Task: estimate the r²SCAN with HSE06 band edges result for Bi at the In position in wurtzite indium(III) nitride in P6_3mc (with chemical potentials relative to the elements of -0.17 eV for Bi and 0 eV for In) (remark: an unsure finite-size correction; not checked against measurements).
Answer: charge-state +2 formation energy (EF at the VB maximum) 0.22 eV and formation energy (EF = Eg/2) 0.90 eV

Task: estimate the r²SCAN with HSE06 band edges result for substitutional Na in diamond cubic silicon (in the growth that favours it most, with chemical potentials relative to the elements of -0.14 eV for Na and 0 eV for Si) (remark: not converged with the cell's size; not checked against measurements).
Answer: charge-state +3 formation energy (EF at the VB maximum) 3.81 eV

Q: What does r²SCAN with HSE06 band edges give for Pt on Sc's site in ScAl7N8 in Cm (an ordered alloy, in the growth that favours it most, with chemical potentials relative to the elements of -0.39 eV for Pt and -3.33 eV for Sc) (remark: the host itself is unstable; the chemical potentials are unsure; not checked against measurements)?
A: The charge-state +2 formation energy (EF at the VB maximum) is 1.48 eV, the charge-state +1 formation energy (EF at the VB maximum) is 2.67 eV, the charge-state 0 formation energy (EF at the VB maximum) is 4.67 eV, the charge-state -1 formation energy (EF at the VB maximum) is 7.79 eV, the charge-state -2 formation energy (EF at the VB maximum) is 11.64 eV and the formation energy (EF = Eg/2) is 4.67 eV.

Task: estimate the r²SCAN with HSE06 band edges result for Se at the O position in WO3 (tungsten(VI) oxide) in P2_1/c (on the 4e site with 2 W neighbours at a mean 1.97 Å, in the growth that favours it most, with chemical potentials relative to the elements of 0 eV for Se and -2.3 eV for O) (remark: a lower state may be missing; not converged with the cell's size; not checked against measurements).
Answer: charge-state +3 formation energy (EF at the VB maximum) -4.25 eV and charge-state +2 formation energy (EF at the VB maximum) -2.69 eV